With hybrid DFT (HSE06), we obtain for vanadium on the Si site neighboring a C-on-Si antisite in 4H-SiC (4H polytype, charge -1, spin 1, on the quasi-cubic site of Si and the quasi-cubic site of Si, about C1 symmetry, nucleus: Si with 4 C at 1.85 to 1.91 Å, 3.17 Å from the atom with the most spin) (remark: the isotropic part lacks core polarization) a ²⁹Si Fermi contact term of -14.2 MHz and a ²⁹Si anisotropic hyperfine parameter b (with A∥ = a + 2b) of -0.81 MHz.